Simulation summary

formula  space group  functional  result
BaSrAgSbO₆  I4̄, tetragonal  PBEsol+D3(BJ)  shear modulus (Hill average) 42.26 GPa; Young's modulus (Hill average) 114.2 GPa; highest zone-centre vibration of the computed cell 645.4 cm⁻¹; Poisson's ratio (Hill average) 0.351; longitudinal speed of sound in a polycrystal 5.266 km/s; transverse speed of sound in a polycrystal 2.521 km/s
rhombohedral Ga$_4$BP$_4$Sb  R3m  MACE-MPA-0 (machine-learned potential)  shear modulus (Hill average) 29.66 GPa; Young's modulus (Hill average) 78.59 GPa; elastic constant C11 103.8 GPa; elastic constant C12 47.42 GPa; elastic constant C13 58.52 GPa; elastic constant C33 151.7 GPa
tetragonal ordered Mg$_{0.2}$Hg$_{0.4}$Zn$_{0.4}$Te  I-4m2  PET-OMat-S (machine-learned potential)  shear modulus (Hill average) 15.64 GPa; Young's modulus (Hill average) 41.01 GPa; elastic constant C11 60.70 GPa; elastic constant C12 17.20 GPa; elastic constant C13 30.07 GPa; elastic constant C33 49.26 GPa
antiperovskite Ba3SnO  Pm-3m  PBEsol  shear modulus (Hill average) 28.05 GPa; Young's modulus (Hill average) 68.53 GPa; elastic constant C11 79.28 GPa; elastic constant C12 21.92 GPa; elastic constant C44 27.63 GPa; Poisson's ratio (Hill average) 0.222